First-principles data

When vanadium (V, which isn't a vacancy) on Si's site next to a vacancy of C in 4H-SiC in P63mc (4H polytype, charge 0, spin 1/2, on the hexagonal site of C and the hexagonal site of Si, about Cs symmetry, nucleus: Si with 3 C at 1.88 to 1.93 Å, 2.72 Å from the atom with the most spin) is calculated with r2SCAN on HSE06 geometries, the site spin magnetisation (Voronoi-cell integration) is -0.135 electrons.

When the Cuᵢ-Ca_Hf complex in m-hafnium oxide (charge 0, spin 1/2, about C1 symmetry, nucleus: Hf with 7 O at 2.00 to 2.27 Å, 3.74 Å from the atom with the most spin) is calculated with r2SCAN on HSE06 geometries, the site spin magnetisation (Voronoi-cell integration) is 0.003 electrons.